Calculated properties

Q: What does r²SCAN+rVV10 give for AgCdAlTe3 (I-42d)?
A: The bulk elastic modulus is 47 GPa.

Task: estimate the r2SCAN result for CuNb2CS2 (P3m1).
Answer: shear modulus 77 GPa and elastic modulus 199 GPa

Task: estimate the PBEsol result for NaRh4As12 (Im-3).
Answer: shear modulus 71 GPa and elastic modulus 180 GPa

Task: estimate the r2SCAN result for the scandium zirconium nitride ScZr2N3 (P-3m1).
Answer: shear modulus 169 GPa and elastic modulus 412 GPa

Q: What does r²SCAN+rVV10 give for the sodium zinc sulfide Na2ZnS2 (Ibam)?
A: The V/N is 20.4 Å³/atom.

Q: What does derived from a search for surface states (r²SCAN+rVV10) give for AgAl3As2Te2 (P-4m2)?
A: The surface band gap as a percentage of the bulk gap at the semi-local level is 100 %.

Q: What does HSE06 give for La2Pd2O7 (Fd-3m)?
A: The calculated bandgap energy is 2.04 eV.

Q: What does r²SCAN+rVV10 give for Ag2CdGeTe2Se2 (C2)?
A: The E_f is -0.25 eV per atom.